Formula, System, Theory, Result
gaseous AsOF⁺, "doublet, cation of: fluorooxoarsenic", ωB97X-D3(BJ), As-O distance 1.714 Å; As-F distance 1.667 Å; F-As-O angle 96 degrees
gaseous AsOF3⁺, "doublet, cation of: trifluorooxoarsenic", ωB97X-D3(BJ), As-O distance 1.724 Å; As-F distance (center to ligand) 1.639 Å; smallest F-As-F angle 107 degrees; largest F-As-F angle 109 degrees; smallest F-As-O angle 107 degrees; largest F-As-O angle 112 degrees
gaseous AsOCl⁺, "doublet, cation of: chlorooxoarsenic", ωB97X-D3(BJ), As-O distance 1.698 Å; As-Cl distance 2.062 Å; Cl-As-O angle 96 degrees
gaseous AsOCl3, name: trichlorooxoarsenic, ωB97X-D3(BJ), As-O distance 1.597 Å; As-Cl distance (center to ligand) 2.112 Å; Cl-As-Cl angle 103 degrees; smallest Cl-As-O angle 115 degrees; largest Cl-As-O angle 116 degrees
gaseous AsOF2⁻, "singlet, anion of: difluorooxoarsenic", ωB97X-D3(BJ), As-O distance 1.633 Å; As-F distance (center to ligand) 1.818 Å; F-As-F angle 92 degrees; F-As-O angle 104 degrees